First-principles data

compound & symmetry & case & theory & E$_{vac}$ − E$_F$ [eV] \\
\hline
Hf3Se & Cmcm & (131) surface & r²SCAN & 3.80 \\